a-SiO2 with 4.1 F/nm², ligand transfer F* + Si(CH3)3(NMe2) → NMe2* + SiF(CH3)3, which hands NMe2 to a top Si atom (originally bonded to 3 O and 1 F), 1.45 nm² cell | ωB97M-V//r2SCAN+rVV10 with a CCSD(T) cluster correction (remark: r2SCAN+rVV10 missed its lab check on barriers; a higher saddle may lie on the way; one patch of a glass that a learned potential made; the surface is metastable, as it has a lower form) | intrinsic barrier from the adsorbed state 1.20 eV | E_TS relative to the separated reactants 0.64 eV | reverse activation barrier relative to the adsorbed products 1.16 eV | overall activation barrier including product desorption (maximum energy increase from any state to a subsequent one) 1.20 eV